First-principles data

Compound; Space group; System; Method; Result
3C-SiC; F-43m; +4.5% uniaxial deformation along [111]; GFN1-xTB (tight binding); "energy relative to the unstrained cell 27.66 meV/atom; uniaxial stress, positive in tension 17.16 GPa"
ZrYB4; Pmmm; -; PBE; "density of states within about 0.4 eV of the Fermi level 0.215 states/eV per atom; energy of mixing from YB2 and ZrB2 in the P6/mmm structure 16.31 meV/atom"